Computed values

Task: estimate the r2SCAN+rVV10 result for an N atom (in C6H20N4Ta; bonded to 2 C and Ta; one of 2 alike) of the adsorbed product of the step O-Ta(NMe2)4* + NH3 → O-Ta(NH2)(NMe2)3* + HNMe2 (earlier: Ta(NMe2)5 binds at O-H and loses NMe2 as HNMe2) on α-cristobalite SiO<sub>2</sub> (101) with silanol number α<sub>OH</sub> = 4.9 nm⁻² (single silanols) (coverage 0.61 per nm²) (remark: the product may have lower forms).
Answer: bond length N-C 1.45 Å, bond length N-Ta 2.02 Å and height above the adsorbate-free surface's top heavy atom 3.8 Å